At the DFT (r2SCAN) level, tetragonal Li2Au (#140) shows a net magnetic moment μ of 0.0 Bohr magnetons per atom.

At the DFT (r2SCAN) level, CaNb2O6 (Pbcn) (temperature: 300) shows a largest principal value of the r2SCAN BTE lattice thermal conductivity tensor at 300 K of 5.60 W/(m·K), a κL (avg., isotopically pure, 300 K, r2SCAN-BTE) of 3.85 W/(m·K), a 4ph scattering rate Γ_4ph normalised by the total rate for heat-carrying modes at 300 K (BTE with r2SCAN force constants) of 8 % and a phonon mean free path at 50% cumulative lattice thermal conductivity at 300 K (BTE, r2SCAN) of 17.2 nm.